First-principles data

According to PET-MAD-S 1.6 (machine-learned potential), TiSbTe (No. 71) has a volume of 24 Å³ per atom.
According to HSE06 hybrid DFT, the (1 0 0) facet of Rh5Pt2 (No. 139) (t_film = 5.4 Å) (remark: doubtful: the cells may differ in a second way, such as a distortion that only some of them made, so their differences needn't come from the stated change) has a work function of 5.2 eV.
At the r²SCAN+rVV10 level, ZrSn3S7Te (P3m1) shows a density of states within about 0.4 eV of the Fermi level of 0.178 states/eV per atom.
At the r2SCAN meta-GGA level, an O-for-C substitution (O_C) in CV2 (No. 164) (1-in-9 replacement) shows a lattice constant a of 2.878 Å, a lattice constant c of 4.485 Å, a mean distance from the doped site to its 6 nearest neighbours of 2.040 Å and a change in volume per atom of -0.296 %.
According to HSEsol, the (1 1 0) facet of V5Cr4Ni (No. 123) (t_film = 4.1 Å) has a density of states within about 0.2 eV of the Fermi level of 0.797 states/eV per atom.
At the PBEsol+D3(BJ) level, ordered Mg0.25Cd0.75Te (No. 215) shows an electron effective mass of 0.10 electron masses.
According to DFT (PBEsol), Nb2Ir3Co3 (No. 38) has a density of states within about 0.4 eV of the Fermi level of 0.839 states/eV per atom, a spin polarisation near the Fermi level of -1.38 % and a largest spin moment on one atom of 0.097 μB.
According to r2SCAN meta-GGA, the (1 0 0) facet of CsNaPo (No. 129) (t_film = 8.0 Å) has an electron affinity of 2.2 eV.
According to r2SCAN meta-GGA, LaTa2Fe3 (P4/mmm) has a density of states within about 0.2 eV of the Fermi level of 0.700 states/eV per atom.
At the HSE06 hybrid DFT level, the (001) surface of SnHgS2 (P-1) (9.2 Å film) (remark: doubtful: it includes the strain energy of another functional's geometry) shows a surface energy of 0.3 J/m².
At the HSE06 hybrid DFT level, SrCa3Zr4N8 (C2/m) shows a volume of 13 Å³ per atom.
According to optB88-vdW, a Zn-for-Ge substitution (Zn_Ge) in A15 Mo3Ge (1-in-8 replacement) has a density of states within about 0.4 eV of the Fermi level of 0.509 states/eV per atom.